First-principles data

r2SCAN meta-GGA run on monoclinic NbON (P21/m) finished: energy separation ΔE to the next valence band = 0.19 eV